Compound	Space group	Method	Result
Ag3AuO6	P1	r2SCAN meta-GGA	direction-averaged hole mass mh (harmonic mean) 2.745 m_0; excess enthalpy over a mechanical mixture of Fdd2 Ag2O3 and Fdd2 Au2O3 -9.363 meV per atom
ordered Mg0.5Cd0.5S0.5Se0.5	Cm	r2SCAN meta-GGA	direction-averaged hole mass mh (harmonic mean) 0.619 m_0
ordered Fr4Hf0.5Zr0.5Te4	Amm2	r2SCAN meta-GGA	direction-averaged hole mass mh (harmonic mean) 1.563 m_0; excess enthalpy over a mechanical mixture of I-42m Fr4HfTe4 and I-42m Fr4ZrTe4 0.025 meV per atom
GeC	P42/mnm	GFN1-xTB (tight binding)	direction-averaged hole mass mh (harmonic mean) 0.606 m_0; Voigt–Reuss–Hill shear modulus 89.23 GPa; Young's modulus (Voigt–Reuss–Hill average) 223.9 GPa; second-order elastic constant C11 258.4 GPa; second-order elastic constant C12 97.41 GPa; second-order elastic constant C13 83.61 GPa